Relaxed structures from a DFT study of Ga on Al's site near the interface of amorphous Al2O3 on amorphous InGa3Zn2O8

They can include metastable forms and reference structures, such as a clean host or a free molecule. Learned potentials proposed many of the starting structures, and made any amorphous part.

A periodic cell (Al51Ga31In10O158Zn20, charge -1, net moment 1 μB), relaxed in HSE06:
270
Lattice="11 0 0 0 11 0 0 0 25.3497" pbc="T T T"
Ga 8.38 3.957 0.214
O 7.868 9.387 0.222
O 0.282 9.905 0.267
In 2.526 3.902 0.398
Zn 7.566 0.334 0.722
Zn 3.585 0.693 0.675
O 5.589 7.185 0.653
Ga 9.583 9.093 0.922
Ga 5.531 5.234 0.951
Ga 3.449 7.342 0.97
O 3.676 5.471 1.109
O 8.953 5.51 1.122
O 5.756 3.18 1.201
In 10.986 6.197 1.241
O 1.517 7.72 1.167
O 8.983 2.87 1.579
O 0.336 0.993 1.73
O 2.955 2.309 1.667
Zn 10.932 2.88 1.657
O 3.281 10.123 1.733
Zn 1.436 9.697 1.888
O 8.984 10.555 2.131
O 6.277 0.356 2.188
O 0.747 4.484 2.327
O 9.873 7.811 2.318
Ga 6.035 2.1 2.619
O 3.938 7.821 2.74
O 5.98 5.529 2.775
Zn 8.301 6.419 2.754
Ga 10.285 0.393 3.142
O 7.236 8.015 3.051
Zn 8.708 3.659 3.283
Ga 5.613 7.301 3.335
Ga 3.849 9.886 3.447
Ga 2.82 2.031 3.456
In 7.287 10.016 3.471
O 0.375 9.848 3.589
O 4.644 2.548 3.858
O 7.283 2.456 3.921
Zn 4.772 4.587 3.908
O 0.94 6.739 3.858
Ga 10.703 8.09 3.96
O 2.865 0.363 4.126
Ga 1.257 4.828 4.069
O 9.994 1.868 4.262
O 8.689 5.25 4.284
Zn 2.792 7.146 4.272
O 5.418 9.745 4.377
O 1.753 2.97 4.569
O 3.095 5.229 4.65
O 8.639 10.687 4.931
O 2.958 8.919 5.001
Zn 1.603 10.341 5.12
Ga 8.294 1.528 5.204
O 5.152 7.217 5.152
Ga 5.456 2.461 5.573
O 5.893 4.264 5.614
O 10.026 8.029 5.633
O 0.511 4.718 5.807
Zn 10.686 2.926 5.87
Ga 4.611 8.847 5.962
O 6.625 1.151 6.088
In 7.807 4.987 6.19
Zn 4.807 5.862 6.423
O 8.733 2.872 6.487
In 2.424 3.882 6.525
Zn 10.743 6.349 6.594
O 4.023 2.445 6.743
In 9.112 9.585 6.703
O 0.603 10.3 6.717
O 4.532 10.44 6.981
O 7.087 9.177 7.221
O 0.941 2.497 7.449
Ga 6.305 10.824 7.369
O 9.178 5.733 7.468
O 1.31 7.072 7.508
O 3.623 5.097 7.741
O 6.315 6.004 7.66
Zn 1.502 0.637 7.756
O 4.224 8.042 7.763
Ga 0.858 8.77 7.814
O 8.851 0.272 8.079
Ga 4.429 1.922 8.452
In 8.032 2.229 8.479
O 10.108 8.884 8.501
O 6.115 1.167 8.691
Zn 2.881 6.713 8.7
Ga 3.864 9.778 8.656
In 6.183 7.826 8.77
O 3.139 0.728 8.889
Ga 5.451 4.834 8.957
O 2.058 9.484 8.96
O 7.12 3.995 9.12
Ga 0.363 2.748 9.227
Zn 8.776 5.134 9.235
O 9.641 3.223 9.535
O 5.469 9.692 9.634
O 0.257 0.879 9.712
O 4.485 3.298 9.661
O 1.612 3.961 9.849
Ga 9.595 10.933 9.781
Ga 9.495 7.922 9.937
O 4.86 6.306 9.967
O 7.777 7.32 9.988
Zn 1.919 0.037 10.366
O 10.063 6.245 10.377
Zn 6.294 0.237 10.56
O 8.213 0.996 10.576
O 2.143 6.919 10.668
Ga 3.083 3.355 10.837
O 9.797 9.477 11.017
In 0.745 5.423 11.167
O 2.97 9.821 11.387
O 2.452 1.768 11.556
In 9.131 2.585 11.658
Zn 7.838 6.304 11.745
Ga 4.427 6.374 11.762
Ga 2.206 8.292 11.929
O 10.977 3.535 11.993
O 5.336 1.023 12.08
O 3.564 4.67 12.056
O 8.223 4.452 12.179
O 6.074 6.899 12.426
Zn 3.679 0.184 12.544
Ga 1.088 1.565 12.837
O 10.306 1.108 12.861
Ga 9.859 9.089 12.86
O 3.505 7.467 13.006
O 8.505 7.828 12.991
O 0.64 8.321 13.026
O 0.625 5.64 13.294
Ga 6.201 1.856 13.425
Ga 6.745 8.232 13.546
O 1.982 0.096 13.556
O 8.041 2.11 13.646
O 6.006 3.663 13.709
Al 0.062 4.049 13.698
Zn 4.135 4.145 13.782
O 6.582 10.024 13.802
Al 7.838 4.074 13.855
O 1.3 2.866 14.094
Al 0.721 7.044 14.291
O 9.731 10.02 14.446
Ga 9.463 0.944 14.597
O 9.565 4.027 14.621
O 7.522 5.59 14.819
Al 3.76 7.493 14.838
O 4.231 5.703 15.045
O 5.539 1.353 15.136
O 5.798 7.606 15.109
O 3.392 9.296 15.109
Al 2.038 10.479 15.174
O 2.112 6.776 15.28
O 10.358 7.277 15.349
Al 6.504 10.837 15.33
O 3.328 3.427 15.518
Al 5.904 5.786 15.64
Al 8.796 6.492 15.749
O 8.096 0.367 15.922
O 10.574 1.902 15.914
Al 1.486 2.516 15.862
Al 2.59 5.122 15.903
Al 9.987 8.994 15.943
O 2.329 0.965 16.066
O 0.898 4.28 16.147
O 8.308 8.216 16.107
O 0.709 9.659 16.057
Al 4.831 2.693 16.18
Al 9.89 3.568 16.407
O 5.864 4.121 16.5
O 5.778 9.799 16.528
Al 6.632 8.211 16.744
Al 4.112 9.359 16.743
O 9.058 5.18 16.943
O 8.172 2.868 16.956
O 4.115 7.65 17.022
O 6.755 6.372 17.182
Al 7.394 4.415 17.358
Al 8.062 1.21 17.483
O 2.724 5.314 17.642
O 2.955 10.198 17.647
O 4.4 1.938 17.674
O 1.64 2.533 17.824
Al 1.206 9.622 17.788
Al 2.772 1.025 17.933
O 10.283 9.114 18.124
O 10.396 3.463 18.226
Al 1.26 4.351 18.232
Al 2.959 6.985 18.167
O 1.495 7.958 18.24
O 6.635 0.607 18.33
O 9.458 0.817 18.494
O 6.932 8.532 18.47
O 0.981 0.205 18.602
Al 0.023 1.809 18.557
O 0.207 5.744 18.567
Al 7.343 6.832 18.934
Al 9.565 5.063 18.953
Al 10.843 7.438 18.954
O 7.601 4.777 19.077
O 9.085 6.865 19.091
Al 5.234 1.534 19.216
Al 6.477 10.06 19.391
Al 9.558 10.251 19.351
O 3.506 0.913 19.676
O 4.822 9.354 19.651
O 3.559 6.819 19.797
O 1.949 4.269 20.04
O 6.064 2.896 20.112
O 6.051 6.433 20.084
O 8.063 10.064 20.224
O 0.56 1.894 20.271
Al 1.074 0.153 20.486
Al 6.233 4.683 20.484
O 5.835 0.458 20.625
Al 5.003 7.83 20.639
O 2.176 9.737 20.576
O 9.887 4.704 20.673
O 0.28 7.495 20.671
Al 3.856 10.439 20.686
Al 3.026 5.487 20.799
O 10.528 10.333 20.783
Al 1.395 3.061 21.22
O 4.456 4.578 21.351
Al 6.673 1.821 21.473
Al 0.142 5.83 21.53
Al 1.815 8.151 21.526
O 6.353 8.569 21.605
O 1.903 6.26 21.917
O 3.681 8.268 21.872
Al 7.701 9.568 21.89
O 8.353 2.331 21.969
O 7.294 4.835 21.961
Al 8.976 4.198 22.131
O 2.765 2.458 22.235
O 1.108 0.388 22.278
O 0.506 3.997 22.389
O 4.006 10.95 22.475
Al 4.221 3.385 22.64
Al 10.718 10.18 22.595
O 9.193 9.066 22.713
O 7.198 0.095 22.846
O 5.713 2.453 22.83
O 9.871 6.049 22.757
Al 2.571 0.839 23.037
O 0.9 8.822 23.029
Ga 6.626 5.79 23.383
O 4.975 6.395 23.362
Al 8.523 1.348 23.461
Al 9.343 7.487 23.543
Al 4.282 7.961 23.472
Al 5.467 10.837 23.515
O 10.031 0.478 23.866
O 9.323 3.786 23.927
O 7.668 7.17 24.042
Al 0.089 3.979 24.062
O 5.467 9.171 24.13
O 4.105 3.491 24.397
O 2.962 8.061 24.63
O 2.154 0.571 24.688
Al 5.767 2.606 24.767
O 6.683 4.559 24.846
Al 1.13 8.403 24.777
O 5.16 0.883 24.892
O 7.581 1.904 24.856
O 0.97 5.16 25.003
O 10.349 7.718 24.984
O 0.557 2.601 25.057
Al 6.653 8.227 25.067
Al 0.444 0.76 25.218

A periodic cell (Al103Ga61In20O316Zn40, charge +1, net moment 1 μB), relaxed in HSE06:
540
Lattice="11 11 0 -11 11 0 0 0 25.3497" pbc="T T T"
O -3.146 9.348 0.223
O 7.85 9.402 0.231
Ga -2.683 15.023 0.241
Ga -2.672 3.893 0.251
In 2.514 3.856 0.346
O 0.264 9.877 0.296
O 0.272 20.923 0.265
O 5.472 7.139 0.383
In 2.497 14.914 0.43
O -5.395 7.194 0.727
Zn -3.479 11.288 0.706
Zn 7.518 11.349 0.682
Zn -7.402 11.665 0.678
Zn 3.559 11.704 0.676
Ga -1.439 9.068 0.938
Ga -5.505 16.227 0.907
Ga -1.428 20.114 0.934
Ga 3.398 7.292 0.972
Ga 5.518 16.261 0.967
Ga 3.412 18.348 0.997
O 3.642 5.426 1.101
O -2.088 5.467 1.122
O 3.658 16.482 1.138
O -2.105 16.571 1.142
In -0.052 6.173 1.247
O 1.495 7.7 1.182
O -5.186 14.193 1.166
O 5.766 14.233 1.223
In -0.052 17.198 1.214
O 1.484 18.718 1.173
O -1.998 2.839 1.618
O -2.086 13.93 1.613
O 0.356 1.007 1.74
Zn -0.056 2.891 1.671
O -7.733 10.112 1.745
O 3.262 10.136 1.747
O -8.013 13.303 1.655
O 2.943 13.318 1.684
Zn -0.135 13.863 1.695
O 0.304 11.976 1.763
Zn -9.58 9.706 1.887
Zn 1.425 9.679 1.903
O -2.041 10.525 2.15
O 8.976 10.575 2.133
O -4.734 11.357 2.197
O 6.268 11.386 2.185
O -1.15 7.774 2.328
O 0.697 15.492 2.335
O -1.138 18.831 2.336
O 0.712 4.495 2.361
Ga -4.95 13.108 2.596
Ga 6.026 13.125 2.625
O 3.936 7.802 2.71
O -5.049 16.571 2.72
O -5.027 5.534 2.803
Zn -2.741 6.387 2.761
O -7.09 7.826 2.764
Zn -2.713 17.481 2.772
O 7.174 8.058 2.931
O -3.763 7.999 3.12
Ga 10.283 11.409 3.133
Ga -0.738 11.359 3.165
Zn -2.286 3.647 3.306
Ga -5.406 7.309 3.339
Zn -2.386 14.745 3.286
Ga 5.595 7.322 3.361
In 7.277 10.038 3.447
Ga -8.167 13.033 3.441
Ga -7.169 9.881 3.461
Ga 3.844 9.914 3.453
In -3.733 10.008 3.481
Ga 2.805 13.034 3.468
O 0.358 9.82 3.603
O 0.366 20.864 3.592
O -6.346 13.567 3.83
O 0.924 6.736 3.904
O -3.736 13.464 3.94
O 7.269 13.455 3.945
O 4.634 13.556 3.868
Zn -6.233 15.601 3.868
Zn 4.757 15.594 3.92
O 0.936 17.748 3.893
Ga -0.328 8.071 3.969
Ga -0.291 19.105 3.966
Ga 1.26 4.83 4.087
O -8.134 11.374 4.132
Ga 1.236 15.837 4.07
O 2.855 11.372 4.151
O -1.008 1.852 4.293
O -2.312 5.235 4.303
Zn 2.776 7.155 4.251
O -1.003 12.832 4.29
O -2.37 16.307 4.311
Zn 2.789 18.145 4.314
O -5.599 9.744 4.39
O 5.416 9.741 4.367
O 1.777 2.976 4.565
O 3.107 5.246 4.646
O 1.732 13.972 4.575
O 3.077 16.216 4.664
O -2.382 10.68 4.942
O 8.604 10.679 4.941
O -8.068 8.933 5.023
O 2.966 8.919 4.987
Zn 1.592 10.326 5.118
Zn -9.411 10.37 5.121
O -5.899 7.218 5.161
O 5.178 7.231 5.167
Ga -2.701 12.53 5.204
Ga 8.283 12.519 5.218
Ga -5.518 13.476 5.538
O -0.999 8.024 5.645
Ga 5.459 13.464 5.572
O -5.109 15.285 5.586
O 5.89 15.269 5.63
O -0.989 19.037 5.632
O 0.522 4.697 5.828
O 0.496 15.714 5.812
Zn -0.324 2.921 5.894
Zn -0.311 13.916 5.864
Ga -6.418 8.85 5.976
Ga 4.606 8.852 5.965
O -4.371 12.161 6.092
O 6.62 12.16 6.116
In -3.206 4.982 6.202
In -3.219 16.005 6.227
Zn 4.775 5.853 6.399
Zn 4.794 16.864 6.438
O -2.268 2.857 6.503
In 2.43 3.85 6.52
O -2.266 13.875 6.49
In 2.417 14.883 6.516
Zn -0.262 6.34 6.59
Zn -0.268 17.351 6.586
In -1.898 9.584 6.706
In 9.104 9.587 6.703
O 0.586 10.303 6.708
O -6.943 13.454 6.727
O 4.026 13.457 6.743
O 0.564 21.308 6.7
O -6.477 10.443 6.99
O 4.526 10.443 6.977
O -3.914 9.186 7.238
O 7.083 9.182 7.227
Ga -4.706 10.827 7.357
Ga 6.293 10.822 7.387
O 0.953 2.47 7.452
O -1.824 5.717 7.463
O 1.3 7.084 7.486
O 0.947 13.492 7.452
O -1.827 16.747 7.477
O 1.303 18.08 7.493
O -4.712 17.013 7.642
O 3.601 5.095 7.724
O -4.7 6.011 7.672
O 3.597 16.1 7.739
O 4.212 8.049 7.768
O -6.793 8.051 7.79
Ga 0.844 8.773 7.807
Zn -9.508 11.595 7.794
Zn 1.492 11.622 7.77
Ga 0.843 19.773 7.791
O -2.122 11.277 8.072
O 8.853 11.269 8.083
Ga -6.552 12.924 8.437
Ga 4.429 12.934 8.45
O -0.9 8.888 8.501
In -2.953 13.217 8.477
In 8.033 13.218 8.491
O -0.899 19.882 8.492
Zn 2.861 6.708 8.681
Ga -7.142 9.791 8.673
Ga 3.855 9.785 8.655
O -4.87 12.165 8.686
O 6.113 12.175 8.7
Zn 2.858 17.705 8.707
In -4.834 7.83 8.788
In 6.173 7.827 8.769
O 2.041 9.52 8.933
O -8.97 9.553 8.908
O 3.144 11.739 8.882
O -7.845 11.75 8.898
Ga -5.548 15.835 8.938
O -3.874 14.994 9.046
Ga 5.452 15.837 8.969
O -3.878 3.99 9.091
Ga 0.37 2.743 9.226
Zn -2.222 5.126 9.234
Ga 0.371 13.749 9.229
Zn -2.212 16.122 9.24
O -1.354 3.214 9.525
O -1.352 14.219 9.534
O -5.532 9.7 9.639
O 5.475 9.708 9.612
O -6.506 14.307 9.637
O 0.26 0.877 9.707
O 0.266 11.88 9.702
O 4.482 14.307 9.658
O 1.616 3.961 9.833
Ga -1.388 10.929 9.775
Ga 9.603 10.93 9.779
Ga -1.514 7.923 9.938
O 1.61 14.961 9.855
Ga -1.511 18.92 9.929
O -6.144 6.297 9.982
O 4.869 6.3 9.955
O -3.23 7.326 9.983
O -3.229 18.326 9.975
O -0.948 6.242 10.364
Zn -9.067 11.065 10.386
Zn 1.938 11.058 10.374
O -0.95 17.243 10.383
O 2.094 6.927 10.609
Zn -4.692 11.238 10.556
Zn 6.29 11.244 10.568
O -2.768 11.997 10.557
O 8.222 11.998 10.565
O 2.096 17.923 10.639
Ga 3.093 3.358 10.819
Ga 3.082 14.354 10.845
O -1.196 9.48 11.008
O -1.199 20.479 11.001
In 0.736 5.42 11.155
In 0.73 16.417 11.184
O -8.022 9.8 11.352
O 2.985 9.808 11.358
O -8.543 12.776 11.536
O 2.456 12.756 11.545
In -1.855 2.575 11.667
Zn -3.139 6.3 11.748
In -1.847 13.572 11.674
Zn -3.13 17.303 11.747
Ga 4.479 6.349 11.755
Ga 4.458 17.346 11.787
Ga 2.206 8.277 11.886
Ga 2.214 19.274 11.919
O -0.014 3.538 11.979
O 3.588 4.663 12.038
O -0.009 14.529 12.007
O -5.655 12.018 12.063
O 5.34 12.017 12.086
O 3.57 15.655 12.067
O -2.761 4.444 12.164
O -2.775 15.441 12.152
O -4.901 6.881 12.428
O 6.105 6.896 12.421
Zn -7.289 11.145 12.53
Zn 3.699 11.147 12.55
O -0.669 1.113 12.849
Ga 1.113 1.573 12.84
O -0.677 12.082 12.85
Ga 1.105 12.539 12.841
O 3.515 7.449 12.946
Ga -1.123 9.087 12.858
Ga -1.122 20.093 12.852
O -2.478 7.83 12.972
O 0.656 8.312 13.004
O 3.513 18.451 12.993
O -2.475 18.834 12.967
O 0.649 19.314 13.014
O 0.639 5.639 13.273
O 0.627 16.635 13.302
Ga -4.79 12.854 13.41
Ga 6.206 12.856 13.434
Ga -4.239 8.219 13.549
Ga 6.772 8.238 13.544
O -8.986 11.097 13.527
O 2 11.066 13.548
O -2.949 13.096 13.613
O 8.053 13.104 13.631
Al 0.071 4.053 13.689
O -4.985 14.66 13.693
O 6.019 14.665 13.681
Al 0.098 15.033 13.726
Al -3.153 4.074 13.845
Zn 4.135 4.136 13.777
O -4.412 10.012 13.782
O 6.589 10.029 13.788
Al -3.149 15.072 13.838
Zn 4.143 15.116 13.799
O 1.316 2.88 14.088
O 1.335 13.833 14.089
Al 0.737 7.038 14.279
Al 0.722 18.046 14.297
O -1.231 10.006 14.45
O 9.736 10.029 14.426
O -1.423 4.029 14.616
Ga -1.52 11.928 14.595
Ga 9.478 11.948 14.59
O -1.428 14.989 14.601
O -3.47 5.583 14.811
Al -7.235 7.478 14.841
Al 3.773 7.471 14.759
O -3.458 16.594 14.8
O 4.25 5.702 15.028
O 4.234 16.685 15.04
O -5.192 7.591 15.102
O 5.789 7.606 15.084
O -7.594 9.291 15.09
O 3.392 9.252 15.088
O -5.452 12.345 15.114
O 5.55 12.356 15.145
Al 2.04 10.446 15.169
Al -8.936 10.489 15.15
O 2.14 6.775 15.257
O -0.629 7.254 15.334
Al -4.49 10.826 15.311
Al 6.519 10.839 15.322
O 2.117 17.763 15.277
O -0.638 18.292 15.357
O 3.347 3.437 15.515
O 3.336 14.401 15.535
Al -5.09 5.766 15.637
Al -5.078 16.786 15.624
Al -2.192 6.473 15.748
Al -2.205 17.507 15.751
O -0.413 1.909 15.902
Al 1.502 2.53 15.859
Al 2.616 5.137 15.923
Al -0.986 8.965 15.942
O -2.898 11.362 15.897
O 8.113 11.366 15.913
O -0.402 12.873 15.912
Al 1.529 13.484 15.865
Al 2.585 16.103 15.899
Al -1.015 20.016 15.939
O -8.651 11.978 16.044
O 0.723 20.683 16.017
O -2.672 8.201 16.103
O 0.74 9.609 16.076
O 2.359 11.916 16.077
O 0.894 15.255 16.098
O -2.707 19.232 16.069
O 0.93 4.292 16.161
Al -6.146 13.696 16.155
Al 4.83 13.67 16.224
Al -1.116 3.561 16.411
Al -1.077 14.554 16.386
O -5.207 9.787 16.514
O 5.773 9.803 16.502
O -5.108 15.122 16.474
O 5.866 15.104 16.502
Al -4.352 8.196 16.733
Al 6.617 8.215 16.724
Al 4.121 9.324 16.705
Al -6.875 9.351 16.727
O -1.941 5.169 16.95
O -2.799 13.853 16.946
O -1.916 16.17 16.919
O -2.825 2.864 16.955
O -6.89 7.64 17.001
O 4.196 7.646 17.108
O -4.24 6.356 17.177
O -4.217 17.378 17.162
Al -3.578 15.399 17.331
Al -3.61 4.406 17.375
Al -2.921 12.192 17.465
Al 8.07 12.206 17.475
O -8.021 10.216 17.625
O 2.715 16.289 17.639
O 2.754 5.324 17.669
O 3.006 10.14 17.679
O -6.564 12.949 17.653
O 4.396 12.923 17.727
Al 1.231 20.647 17.738
O 1.655 2.53 17.819
Al 1.243 9.571 17.816
O 1.66 13.509 17.811
Al -8.195 12.043 17.91
Al 2.794 11.969 17.964
O -0.683 9.077 18.148
Al 2.946 17.972 18.138
O -0.721 20.136 18.055
O -0.596 3.455 18.224
Al 1.271 4.353 18.224
Al 3.033 6.977 18.241
O -0.573 14.46 18.214
O 1.5 18.977 18.17
O 1.54 7.915 18.302
O -4.347 11.593 18.322
O 6.635 11.6 18.308
Al 1.265 15.321 18.258
O 6.938 8.558 18.439
O -4.069 8.515 18.458
O -1.527 11.777 18.47
O 9.463 11.817 18.491
Al 0.037 12.777 18.516
Al 0.034 1.805 18.55
O 0.207 5.729 18.577
O -10.016 11.194 18.6
O 1.016 11.181 18.581
O 0.241 16.759 18.562
Al -3.663 6.813 18.934
Al -1.418 16.08 18.897
Al -3.642 17.862 18.903
Al -0.146 18.471 18.854
Al -1.436 5.053 18.961
Al -0.148 7.412 18.985
O -3.369 15.773 19.044
O -1.895 17.887 19.01
O -3.403 4.771 19.097
O -1.919 6.853 19.104
Al -5.73 12.543 19.193
Al -1.452 10.216 19.347
Al 9.595 10.249 19.332
Al 5.239 12.51 19.273
Al -4.526 10.038 19.368
Al 6.526 10.084 19.366
O -6.182 9.341 19.654
O 3.566 11.771 19.72
O -7.47 11.945 19.65
O 3.502 17.809 19.784
O 3.629 6.781 19.895
O 5.004 9.25 19.943
O 1.954 4.257 20.053
O -4.986 6.428 20.063
O -4.87 13.877 20.107
O 1.902 15.217 20.059
O 6.176 6.444 20.159
O -2.952 10.031 20.22
O 8.099 10.011 20.212
O 0.543 12.851 20.237
O 6.012 13.923 20.16
O 0.571 1.889 20.264
O 2.106 9.665 20.526
Al 1.054 11.123 20.468
Al -9.911 11.154 20.479
Al -4.643 15.656 20.473
Al 6.19 15.702 20.521
Al -6.034 7.811 20.635
O -8.777 9.77 20.599
O -5.174 11.445 20.614
O 5.976 11.477 20.634
O -1.099 15.794 20.627
O 0.259 18.65 20.579
O -1.114 4.707 20.689
O 0.253 7.436 20.72
Al -7.096 10.495 20.661
Al 3.042 5.429 20.837
O -0.493 10.307 20.786
Al 3.785 10.275 20.801
Al 2.951 16.475 20.782
O -0.471 21.367 20.79
Al 5.008 7.621 20.91
Al 1.415 3.032 21.222
Al 1.267 14.044 21.241
O 4.492 4.532 21.364
O 4.397 15.624 21.391
Al 0.01 17.047 21.387
Al -4.284 12.789 21.463
Al 6.681 12.858 21.515
Al 1.813 19.186 21.507
Al 0.165 5.775 21.561
Al 1.77 8.128 21.552
O -4.685 8.539 21.622
O 6.36 8.725 21.69
O 1.76 17.229 21.85
O 1.938 6.256 21.945
O -7.354 8.154 21.893
O 3.617 8.442 21.928
Al -3.313 9.511 21.879
Al 7.782 9.797 21.924
O 8.344 13.427 21.946
O -3.759 4.909 22.028
O -2.597 13.269 21.987
O -3.602 15.766 21.955
Al -2.074 4.256 22.118
Al -1.86 15.104 22.135
O -8.212 13.414 22.223
O 1.117 11.342 22.258
O -9.889 11.407 22.28
O 2.665 13.528 22.289
O 0.564 3.996 22.398
O 0.143 14.692 22.408
O -6.982 10.916 22.474
O 4.001 11.029 22.495
Al -0.297 10.149 22.592
Al -6.747 14.313 22.609
Al -0.266 21.238 22.609
O -1.823 8.999 22.704
Al 4.165 14.412 22.659
O -1.107 17.158 22.718
O -1.127 5.94 22.833
O 5.167 6.707 22.772
O -3.8 11.04 22.842
O -5.258 13.395 22.824
O -1.804 20.165 22.758
O 7.213 11.226 22.884
O 5.668 13.478 22.854
Al -8.412 11.806 23.038
Al 2.532 11.88 23.045
O 0.888 19.838 23.026
O 0.869 8.796 23.051
Ga -4.326 16.805 23.284
Al -4.385 5.773 23.447
O -5.953 6.39 23.471
Al -6.724 7.918 23.491
Al 4.268 8.051 23.508
Al -5.527 10.798 23.514
Al 5.473 10.95 23.52
Al -2.486 12.268 23.465
Al 8.657 12.65 23.532
Al -1.656 18.553 23.538
Al -1.68 7.431 23.553
O -1.678 3.612 23.923
O -0.97 11.422 23.876
O 10.06 11.586 23.894
O -3.357 7.096 24.034
O -1.742 14.899 24.01
O -3.353 18.233 23.968
Al 0.083 3.989 24.054
O -5.549 9.142 24.146
O 5.466 9.257 24.117
Al 0.023 14.918 24.113
O -6.869 14.496 24.364
O 4.068 14.509 24.424
O 2.934 7.992 24.626
O 2.947 19.046 24.645
O -8.835 11.567 24.692
O 2.125 11.575 24.697
Al -5.214 13.571 24.741
O -4.328 4.58 24.821
Al 1.093 8.372 24.791
Al 5.732 13.665 24.782
O -4.377 15.628 24.783
Al 1.118 19.413 24.776
O -5.835 11.857 24.891
O 5.165 11.93 24.942
O -3.415 12.862 24.851
O 7.561 12.992 24.901
O 0.946 5.171 25.009
O -0.68 7.688 24.996
Al 6.643 8.264 25.028
O 0.945 16.126 24.983
O -0.675 18.74 24.999
O 0.612 2.634 25.075
Al -4.359 8.184 25.057
O 0.492 13.568 25.122
Al 0.461 0.781 25.227
Al 0.417 11.734 25.248
